{"compound": "potassium tin selenide K₂SnSe₃", "space_group": "P-1, no. 2", "system": "-1.5% biaxial strain in the (001) plane", "method": "DFT (r2SCAN)", "min. optical phonon freq. at Γ (imag. as negative) [cm⁻¹]": 36.75, "one-third of the trace of the high-frequency dielectric tensor": 4.226, "polarization-averaged long-wavelength refractive index": 2.056}
{"compound": "L12 Mn₃Ge", "system": "+1.2% uniaxial strain along [001]", "method": "DFT (PBEsol)", "min. optical phonon freq. at Γ (imag. as negative) [cm⁻¹]": 183.4}
{"compound": "Mg₄PbSeTe₄", "space_group": "I4/mmm, no. 139", "system": "at 2 GPa", "method": "DFT (r2SCAN)", "min. optical phonon freq. at Γ (imag. as negative) [cm⁻¹]": 34.13}
{"compound": "potassium cadmium indium selenide KCd₂InSe₄", "space_group": "I-42m, no. 121", "method": "MACE-MPA-0 (machine-learned potential)", "min. optical phonon freq. at Γ (imag. as negative) [cm⁻¹]": 35.80}
{"compound": "ZrHf₂SSe₅", "space_group": "Cm, no. 8", "system": "+1% biaxial strain in the (001) plane", "method": "rVV10", "min. optical phonon freq. at Γ (imag. as negative) [cm⁻¹]": 50.66}
{"compound": "titanium vanadium silicide Ti₂VSi₃", "space_group": "Amm2, no. 38", "system": "at 12 GPa", "method": "PET-OMat-S (machine-learned potential)", "min. optical phonon freq. at Γ (imag. as negative) [cm⁻¹]": 177.9}
{"compound": "Zn2GaPN4", "space_group": "I-4", "system": "+3% biaxial strain in the (001) plane", "method": "hybrid DFT (HSE06)", "min. optical phonon freq. at Γ (imag. as negative) [cm⁻¹]": 173.9}
{"compound": "molybdenum gallium carbide Mo₂GaC", "space_group": "R-3m, no. 166", "system": "on the lattice of Cr2GaC", "method": "hybrid DFT (HSE06)", "min. optical phonon freq. at Γ (imag. as negative) [cm⁻¹]": 119.8}
{"compound": "Nb2WTiC4", "space_group": "Cm", "method": "DFT (PBEsol)", "min. optical phonon freq. at Γ (imag. as negative) [cm⁻¹]": 126.9}
{"compound": "Pb₂Au₂LiNaTe₄", "space_group": "P2, no. 3", "system": "-3% uniaxial strain along [100], other dimensions held", "method": "DFT (PBEsol)", "min. optical phonon freq. at Γ (imag. as negative) [cm⁻¹]": 25.23}
{"compound": "titanium hafnium aluminum carbide TiHf₄AlC₂", "space_group": "P-6m2, no. 187", "method": "hybrid DFT (HSE06)", "min. optical phonon freq. at Γ (imag. as negative) [cm⁻¹]": 52.39}
{"compound": "WCl6", "space_group": "R-3", "method": "r²SCAN+D3(BJ)", "min. optical phonon freq. at Γ (imag. as negative) [cm⁻¹]": 73.32}